First-principles data

* rhombohedral Li₂VCo₃O₈ in No. 160: PET-OMat-S (machine-learned potential) bulk modulus B_0 126 GPa